Computed values

r²SCAN molecular dynamics gives the recoil ejection of Cl from the surface of initially clean Cu(110) with 11.2 Cl atoms added per nm² (outermost surface Cl, 2-fold coordinated to Cu, one run after a 4.817 eV kick straight out along the normal, lateral cell area 0.72 nm², 0 K) a potential energy change ΔV at 10.17 fs along the trajectory of 0.48 eV, a potential energy change ΔV at 21.81 fs along the trajectory of 1.33 eV, a potential energy change ΔV at 34.98 fs along the trajectory of 2.01 eV, a potential energy change ΔV at 49.89 fs along the trajectory of 2.46 eV, a potential energy change ΔV at 66.52 fs along the trajectory of 2.77 eV and a potential energy change ΔV at 84.66 fs along the trajectory of 3.00 eV. r²SCAN molecular dynamics gives the recoil ejection of SiF2 from the surface of reconstructed amorphous Si3N4 with NH2 and NH, plus 6.9 HF per nm² (recoil: 14.59 eV to whole SiF2, direction: outward normal, Si-N bonds to surface: 2, depth of group's Si below highest atom: 3.41 Å, cell: 1.16 nm², temperature: 0 K, one trajectory) (remark: a learned potential made the glass) a potential energy change ΔV at 8.26 fs along the trajectory of 2.13 eV, a potential energy change ΔV at 17.06 fs along the trajectory of 4.93 eV, a potential energy change ΔV at 29.06 fs along the trajectory of 8.03 eV, a potential energy change ΔV at 47.06 fs along the trajectory of 11.62 eV, a potential energy change ΔV at 79.44 fs along the trajectory of 9.62 eV and a potential energy change ΔV at 120.56 fs along the trajectory of 11.15 eV. r²SCAN molecular dynamics gives the recoil ejection of Ge from the surface of Ge(100)-(2×1), with one H on each dimer atom (kick along the outward normal to the Ge atom, which has 4 Ge-Ge bonds to the surface and lies 2.72 Å below the highest atom, 1.28 nm² cell at 0 K, one trajectory after a recoil of 10.96 eV) a potential energy change ΔV at 9.8 fs along the trajectory of 1.24 eV, a potential energy change ΔV at 21.07 fs along the trajectory of 3.06 eV, a potential energy change ΔV at 33.42 fs along the trajectory of 3.52 eV, a potential energy change ΔV at 46.62 fs along the trajectory of 3.82 eV, a potential energy change ΔV at 59.82 fs along the trajectory of 4.59 eV and a potential energy change ΔV at 73.02 fs along the trajectory of 5.42 eV. r²SCAN molecular dynamics predicts that the recoil ejection of ZrCl3 from the surface of initially bare monoclinic ZrO2(-111), then modified (O replaced by 2 Cl: 5.3 per nm²) (kick along the outward normal to the group ZrCl3 as a whole, which has 3 Zr-Cl bonds to the surface and whose Zr lies 1.59 Å below the highest atom, 1.33 nm² cell at 0 K, one trajectory after a recoil of 2.031 eV) (remark: may be off, as the trajectory didn't conserve energy well) has a potential energy change ΔV at 38.04 fs along the trajectory of 0.53 eV, a potential energy change ΔV at 98.04 fs along the trajectory of 1.27 eV, a potential energy change ΔV at 257.04 fs along the trajectory of 1.22 eV and a potential energy change ΔV at 410.03 fs along the trajectory of 1.40 eV. r²SCAN molecular dynamics gives one impact of a neutral 50 eV Ar atom on Si(111), with one CH3 on each top Si atom (incident along the normal, on a line that passes 1.03 Å from H 2.3 Å above the top and 1.30 Å from H 2.3 Å above the top, slab at 0 K, depths below the host's highest atom, negative above it) (remark: one trajectory, not a mean) a potential energy change ΔV at 327.4 fs along the trajectory of 25.40 eV. r²SCAN molecular dynamics gives the recoil ejection of Hf(OH) from the surface of amorphous HfO2, OH-terminated at 6.7 per nm² (recoil: 21.96 eV to whole Hf(OH), direction: outward normal, Hf-O bonds to surface: 5, depth of group's Hf below highest atom: 3.64 Å, cell: 1.19 nm², temperature: 0 K, one trajectory) (remark: may be off, as the trajectory didn't conserve energy well; a learned potential made the glass) a potential energy change ΔV at 11.8 fs along the trajectory of 1.79 eV, a potential energy change ΔV at 23.8 fs along the trajectory of 4.44 eV, a potential energy change ΔV at 35.8 fs along the trajectory of 6.25 eV, a potential energy change ΔV at 50.8 fs along the trajectory of 8.01 eV, a potential energy change ΔV at 65.8 fs along the trajectory of 9.66 eV and a potential energy change ΔV at 83.31 fs along the trajectory of 10.74 eV. r²SCAN molecular dynamics predicts that the recoil ejection of HCl from the surface of reconstructed amorphous SiO2 surface with free OH, with 2.8 HCl/nm² added (one trajectory at 0 K in a 1.45 nm² cell, HCl (no covalent bonds to the surface, Cl 1.35 Å under the highest atom) recoiling as a whole along the outward normal with 0.7143 eV) (remark: a learned potential made the glass) has a potential energy change ΔV at 230.8 fs along the trajectory of 0.39 eV, a potential energy change ΔV at 278.8 fs along the trajectory of 0.43 eV and a potential energy change ΔV at 334.3 fs along the trajectory of 0.45 eV. r²SCAN molecular dynamics gives the recoil ejection of InF from the surface of a-InGaZnO4 with each replaced O exchanged for 2 F, 7.7 per nm², starting from the bare surface (kick along the outward normal to the group InF as a whole with ligands that it shared with its neighbours, which has 2 In-O, 3 In-F and 1 F-Zn bonds to the surface and whose In lies 1.78 Å below the highest atom, 1.16 nm² cell at 0 K, one trajectory after a recoil of 9.486 eV) (remark: may be off, as the trajectory didn't conserve energy well; a learned potential made the glass) a potential energy change ΔV at 15.22 fs along the trajectory of 1.14 eV, a potential energy change ΔV at 31.8 fs along the trajectory of 2.19 eV, a potential energy change ΔV at 48.55 fs along the trajectory of 3.69 eV, a potential energy change ΔV at 66.69 fs along the trajectory of 4.42 eV, a potential energy change ΔV at 90.94 fs along the trajectory of 5.03 eV and a potential energy change ΔV at 121.6 fs along the trajectory of 6.48 eV.